Compound, Symmetry, Method, Result
magnesium manganese aluminum sulfide (Mg₂Mn₃AlS₈), C2/m, DFT-r2SCAN, magnitude of the Al quadrupole coupling constant 3.11 MHz; highest-frequency Al NQR line 0.922 MHz
GaCrSbO6, P42nm, r²SCAN+U, magnitude of the Cr quadrupole coupling constant 35.9 MHz; highest-frequency Cr NQR line 18.2 MHz; Sb-site V_zz 4.58 ×10²¹ V/m²; η_Q(Sb) 0.26; magnitude of the Sb quadrupole coupling constant 60.2 MHz; highest-frequency Sb NQR line 17.8 MHz